We ran DFT (r2SCAN) on cesium incorporated on the barium sublattice (Cs_Ba) (8-fold site) in Ba3Zn2Sn2 intermetallic (space group C2/m) (1 out of 12) and found that its substitutional energy is 1.43 eV.
We ran DFT (r2SCAN) on TaNb3Ti2C6 (tantalum niobium titanium carbide) (space group C2/m) and found that its cell length a is 10.40 Å, its lattice parameter b is 3.136 Å, its c is 8.872 Å, its mass density is 7.970 g/cc, its average nearest-neighbor distance ⟨d_NN⟩ is 2.191 Å and its angle between the a and c axes of the conventional cell is 115.3 °.
We ran DFT (PBEsol) on the (100) surface of RbAgI2 (space group I-4m2) (6.7 Å film) (remark: doubtful: the cell's symmetry or starting geometry may have kept it from a lower structure) and found that its surface energy is 0.24 J m⁻².
When bismuth incorporated on the germanium sublattice (Bi_Ge) (4-fold site) in Sr2MgRh4Ge3 (strontium magnesium rhodium germanide) (space group C222) (1 out of 9) is calculated with SG4 (remark: doubtful: it includes the strain energy of another functional's geometry), the substitutional energy is 0.56 eV.
We ran DFT (r2SCAN) on the (110) surface of Hf5VRu4 (space group P4/mmm) (4.5 Å film) (remark: not the ground state; doubtful) and found that its workfunction is 4.00 eV.
When the (100) surface plane of CuInTe2 (copper indium telluride) (space group Pmn2_1) (slab thickness = 11.0 Å) is calculated with DFT (r2SCAN), the IP is 4.77 eV.
When a neutral aluminum antisite on the ruthenium site (Al_Ru) (next to 6 Al and 2 Ti) in TiRu6Al5 intermetallic (space group I4/mmm) (24-atom host supercell, chemical potentials taken from the elemental phases) is calculated with PET-MAD-S 1.6 (machine-learned potential), the formation energy E_f is 0.12 eV.
When iridium incorporated on the tantalum sublattice (Ir_Ta) in rhombohedral Ba2BiTaO6 (1 out of 4) is calculated with MACE-MPA-0 (machine-learned potential), the substitutional energy is 8.23 eV.
We ran vdW-DF2 on a neutral aluminum antisite on the indium site (Al_In) (site 2 of 4) in ordered In0.875Al0.125Sb (space group Amm2) (calculated in a cell of 32 atoms) and found that its calculated HOMO-LUMO gap is 0.000 eV.
We ran r2SCAN+D3(BJ)-ATM+SOC on Cu2Ag4Au2Al intermetallic (space group Cm) (remark: doubtful: it includes the strain energy of another functional's geometry) and found that its ΔE_mix vs. Cm Ag4Au4Al and Cm Cu4Ag4Al is -10.06 meV/atom.
We ran optB88-vdW on a neutral Cu-on-Ir antisite in Ba2IrCu (space group R3m) (28-atom cell) and found that its near-Fermi-level density of states (DOS, window half-width ≈ 0.4 eV) is 0.603 states/eV per atom.
When the (010) surface plane of Mg2CdZnO4 (magnesium cadmium zinc oxide) (space group Cm) (slab thickness = 5.0 Å) is calculated with DFT (PBEsol), the IP is 5.65 eV.